[hybrid DFT (HSE06)] InGaZnO4 (space group P2/m), Ag on Ga's site, Ga and Zn ordered in rows, charge +1, spin 1/2, about Cs symmetry, nucleus: In with 6 O at 2.13 to 2.23 Å, 4.86 Å from the atom with the most spin, mean of 2 alike: Voronoi spin population of the atom = 0.000 electrons
[DFT (r2SCAN)] trivalent Si center back-bonded to two Si atoms and one O atom near the interface of Si(001)/SiO₂/HfO₂, 0.5 Å into the Si from interface 4, the lower (001) face of Si against SiO2, total charge +1, reaction: Si-H + H on an anion → bare Si + H2 (remark: one path at one site in one model; the same calculation in HSE06 missed its lab check): ETS − [E(DB⁰) + E(H₂, gas) + E(h⁺ at Si VBM)] = 0.43 eV, relative energy of the final state (zero = isolated neutral dangling bond + H₂ gas + hole at EV of Si) = -0.17 eV
[DFT (r2SCAN)] alpha-quartz silica (space group P3₂21), Hᵢ-S_O pair, charge -1, C1 symmetry, local vibrational mode: the only one, mainly a stretch of Si-H: anharmonic fundamental frequency in the independent-mode approximation = 2179 cm⁻¹, anharmonic first-overtone frequency = 4305 cm⁻¹, anharmonic fundamental ν01 after H → D isotopic substitution = 1573 cm⁻¹, hydrogen-to-deuterium ratio of anharmonic vibrational wavenumbers = 1.385, relative anharmonic correction to the harmonic frequency = -2.5 %
[r2SCAN on r2SCAN+rVV10 geometries] 0.25 ML O(fcc)/Ir(111)-(2×2), surface Ir atom (bonded to 2 H, O and 9 Ir, and to C of the adsorbate; 0.9 Å below the adsorbate-free surface's top heavy atom) beside reacted Ta(NMe2)5 (split into C10H28N5Ta (on Ir and O) and 2 × H (on Ir)), at a coverage of 0.98/nm² (remark: other products may be lower): ground-state q_Bader(Ir) = 0.38 e, Bader charge of Ir with the core hole (hole charge included) = 0.22 e
[CCSD(T)//ωB97X-D3(BJ)] the gas-phase dissociative ionization e⁻ + BH(CO) → B(CO) + H⁺ + 2 e⁻ (remark: not checked against measurements): thermochemical threshold Eth(0 K) = 17.95 eV
[LAK + Boltzmann transport with a constant relaxation time] KGa (space group Pnma), r2SCAN structure, axes b < c < a (remark: the same calculation in r2SCAN missed its lab check on Hall coefficients for a constant mean free path; the mean Hall coefficient's sign depends on the scattering that is assumed; may not be converged; so anisotropic that a polycrystal's value can lie far from the mean; numerically unsure, as it hardly conducts in one direction): weak-field ordinary Hall coefficient at 295 K with the magnetic field along the a axis = 36.7 ×10⁻¹⁰ m³/C, ordinary RH at 295 K (H ∥ b, low-field limit, negative if electron-like) = -33.0 ×10⁻¹⁰ m³/C, low-field ordinary Hall coefficient RH at 295 K for B ∥ c = 29.6 ×10⁻¹⁰ m³/C, ordinary Hall coefficient R0 in the weak-field limit at 295 K, averaged over directions (negative for electron-like carriers) = 11.1 ×10⁻¹⁰ m³/C
[HSE06 on r2SCAN geometries] amorphous In-Ga-Zn oxide (In:Ga:Zn = 2:2:1), O atom (bonded to 1 In and 2 Ga; to 2 In and 1 Ga without the defect; 3.07 Å from the defect) at interstitial H (charge -1; as a hydroxyl; nearest metals Ga at 2.5 Å, In at 2.7 Å, Ga at 3.2 Å, In at 3.2 Å and Ga at 3.5 Å) (remark: such values missed their lab check; a learned potential made the glass; it may ionize in a larger cell; metals trap two of the electrons, and in HSE06 such forms are almost never as stable as charge +1; includes a lasting rearrangement of the glass): ¹⁷O NMR quadrupolar coupling parameter C_Q = 4.50 MHz
[ωB97X-D3(BJ)] gaseous NbCl5(CO), name: carbonylpentachloroniobium: Hirshfeld atomic charge of Nb = 0.70 e, minimum Hirshfeld charge on a single Cl atom = -0.18 e, most positive stockholder (Hirshfeld) charge of any Cl atom = -0.10 e, sum of Hirshfeld atomic charges over the CO ligand = 0.11 e
[r2SCAN+rVV10] free-standing wurtzite (P6_3mc) GaN(11-20) slab with 10 cation layers, clean slab with optimized in-plane lattice vectors, areas as cleaved (remark: the same calculation in HSE06 missed its lab check; the k-mesh can miss a band edge): ionization energy from the bulk VBM averaged over both surfaces = 6.09 eV
[r2SCAN+SOC] antiperovskite AlLa₃N, after r2SCAN structural relaxation (remark: without dispersion, so weakly bound layers or chains may lie too far apart): ρλ at constant λ = 22.9 ×10⁻¹⁶ Ω m²
[HSE06 on r2SCAN+rVV10 geometries] polar orthorhombic (Pca21) ZrO₂ with Al on 6.25% of the cation sites and Ta on 6.25% of the cation sites, no applied stress, Zr₂₈Al₂Ta₂O₆₄ quasirandom supercell (one configuration), homogeneous reversal via polar-spacer layer interchange (remark: not checked against measurements; the band's highest image may be no saddle; may be too low, as this method's own top may lie elsewhere; another path to the same state is lower): transition-state energy for polarization switching, relative to the initial polar state = 4.7 meV per formula unit
[PBEsol ΔSCF on r2SCAN+rVV10 geometries] hydroxylated monoclinic HfO₂ (-111) facet with 2.3 terminal OH and 2.3 μ-OH groups per nm², surface Hf atom (bonded to 6 O, and to C of the adsorbate; 1.6 Å below the adsorbate-free surface's top heavy atom) beside intact adsorbed (2,4-dimethylpentadienyl)(ethylcyclopentadienyl)ruthenium, at a coverage of 0.76/nm² (remark: its lab check passed, but had no case like this; its calibration, in a metal, may not carry over; less sure for a transition metal in a compound): binding energy Eb of the hafnium 4f7/2 level with respect to the vacuum level of the surface without adsorbates (calibrated to one measured line) = 21.11 eV
[harmonic transition-state theory on RPBE//rev-vdW-DF2] COH* → CO* + H* on N/Ti-terminated TiN(100): log10(kf/s⁻¹) at 200 °C = 3.8, log10(kf/s⁻¹) at 300 °C = 5.3, log10(kf/s⁻¹) at 400 °C = 6.3, log10 kb (s⁻¹ per site, unit coverages) at 300 °C = -6.2
[r2SCAN+rVV10] Ce-doped tetragonal Hf₀.₅Zr₀.₅O₂ (P42/nmc) with 12.5% of the cation sites substituted, no applied stress, one SQS realization with cell contents Hf₁₄Zr₁₄Ce₄O₆₄: Ce effective coordination number = 7.5, average bond length of Ce = 2.294 Å, Hf effective coordination number = 6.6, average bond length of Hf = 2.143 Å, Zr effective coordination number = 6.8, average bond length of Zr = 2.165 Å
[a mean-field microkinetic model on optB88-vdW//rev-vdW-DF2 (worse than guessing on published processes)] Mo thermal ALD on Mo(110) with Mo(N(CH₃)₂)4 as the precursor and HCOOH as the co-reactant, doses: 10 Pa for 2 s then 100 Pa for 10 s, with 5 s purges (remark: this model missed its lab check; the model has no sink for the precursor's carbon, so any that stays limits growth; saturation is unsure, as dense layers rebuild the surface; no growth of Mo, with solid MoO2 favoured; that may be false, as this functional puts deposition too far uphill; a gap in growth may be false, as a full layer can jam in the model): net growth per cycle (GPC) of Mo at 100 °C = 0.0074 atoms/nm², net growth per cycle (GPC) of Mo at 200 °C = 0.00 atoms/nm², net growth per cycle (GPC) of Mo at 300 °C = 0.00 atoms/nm², net growth per cycle (GPC) of Mo at 400 °C = 0.0064 atoms/nm²
[scalar-relativistic Hartree-Fock] isolated neutral N–S diatomic system, lowest electronic state found, head-on collision, vs. center-of-mass energy (remark: not checked against measurements): minimum approach distance at an energy of 1000 eV = 0.3181 Å, minimum approach distance at an energy of 3000 eV = 0.1877 Å